First-principles data

1. InAl3Se4 in P63mc: r2SCAN+D3(BJ) electron band mass 0.49 m_e